Task: estimate the r²SCAN+rVV10 result for BaMgBiI (space group R-3m).
Answer: average electron effective mass 0.39 m₀

Q: What does r2SCAN give for monoclinic AuSc6P2Se3 (space group C2/m)?
A: The occupation n_3d per Sc atom is 1.9, the occupied Sc 3d band centre relative to E_F is -2.92 eV, the occupation n_5d per Au atom is 9.6, the occupied Au 5d band centre relative to E_F is -5.41 eV, the occupation n_3p per P atom is 4.1 and the occupied P 3p band centre relative to E_F is -3.42 eV.

Q: What does r²SCAN+rVV10 give for triclinic C11H13NO3S (space group P-1)?
A: The n-type DOS effective mass is 7.8 m₀, the conduction-band effective DOS at 300 K is 5.5e+20 per cm³, the energy offset of the second conduction band from the first is 0.10 eV, the valence-band hole effective mass is 11 m₀, the density of states effective mass of holes is 7.4 m₀ and the hole effective density of states (Nv) at 300 K is 5.1e+20 per cm³.

Q: What does r2SCAN give for orthorhombic Ga2RuLa5 (space group Pbam)?
A: The mean atoms-in-molecules (AIM) charge on La is 1.07 e, the mean atoms-in-molecules (AIM) charge on Ru is -1.95 e and the mean atoms-in-molecules (AIM) charge on Ga is -1.69 e.